ScNiAg₃Bi₃ in No. 25
functional: r2SCAN+rVV10
volume: 22 Å³/atom

V₃W₂B₄C₃ in No. 187, (101̄3)-oriented surface
functional: r²SCAN
surface energy: 2.8 J/m2